Zr12Tl3Sn(102) (Pmmm) was studied in r2SCAN meta-GGA, where its work function equals 3.7 eV.
Sr3MgSi8(10-14) (R32) was studied in r2SCAN meta-GGA, where its work function equals 3.7 eV.
Ho2RuZn3(11-23) (R-3m) was studied in r2SCAN meta-GGA, where its work function equals 3.5 eV.
cubic BaNbO3(100) was studied in r2SCAN+rVV10, where its work function equals 2.0 eV.
Within r2SCAN meta-GGA, alpha-Nb2C(100) (Pnma) is found to have a work function of 3.4 eV.
Sc6Zr2O(001) (C2/m) was studied in r2SCAN meta-GGA, where its work function equals 3.4 eV.
Mn2Co3Si(10-12) (P-3m1) was studied in r2SCAN meta-GGA, where its work function equals 4.6 eV.
Pt5ZnAl2(311) (Cmmm) was studied in r2SCAN meta-GGA, where its work function equals 4.9 eV.
Bi3TeS2(0001) (P-3m1) was studied in r2SCAN+rVV10, where its work function equals 5.3 eV.
Within r2SCAN meta-GGA, La2GdSi2(100) (P4/mbm) is found to have a work function of 2.7 eV.
Within r2SCAN meta-GGA, the (301) surface of Nb8Tc (I4/mmm) is found to have a work function of 4.5 eV.
Within r2SCAN+rVV10, Sr2Ga(401) (C2/m) is found to have a work function of 2.6 eV.
Within r2SCAN meta-GGA, Zr2Ir(332) (I4/mcm) is found to have a work function of 3.8 eV.
Ti4V3(01-15) (R-3m) was studied in DFT (PBEsol), where its work function equals 3.7 eV.
The (01-14) surface of Sc3CuGa2 (P-3m1) was studied in r2SCAN meta-GGA, where its work function equals 3.9 eV.
Within r2SCAN meta-GGA, trigonal BaSi2(01-11) (P-3m1) is found to have a work function of 3.2 eV.
Within r2SCAN meta-GGA, Hf3OsCu2(10-10) (P-3m1) is found to have a work function of 3.6 eV.
Within r2SCAN meta-GGA, Fe8Co2Ga(40-3) (C2/m) is found to have a work function of 4.8 eV.
Within r2SCAN meta-GGA, AgCu2SbS4(102) (I-42m) is found to have a work function of 5.6 eV.
Zr4N(221) (Cmce) was studied in r2SCAN+rVV10, where its work function equals 3.8 eV.
Pd4Au3(110) (Immm) was studied in r2SCAN meta-GGA, where its work function equals 5.3 eV.
Ho5CuS4(31-1) (C2/m) was studied in r2SCAN meta-GGA, where its work function equals 2.8 eV.
Within r2SCAN meta-GGA, DyTcFe(001) (Imma) is found to have a work function of 3.4 eV.
Within DFT-LDA, Y4NiS3(01-18) (R-3m) (spin polarization neglected) is found to have a work function of 3.1 eV.